CdFeIn4O8 (F-43m) by r2SCAN+U → volume 13.5 Å³/atom
K3CoF6 (C2/c) by r2SCAN+U → volume 15.4 Å³/atom
Ti4Co2AgIn4 (P2/m) by r²SCAN → density 7.53 g/cm³, energy above competing phases 36 meV/atom, cohesive energy 3.95 eV/atom, states at Fermi level 0.51 per eV per atom
RbPbLuF6 (P1), no spin by GGA-PBE → density 6.62 g/cm³, cohesive energy 4.82 eV/atom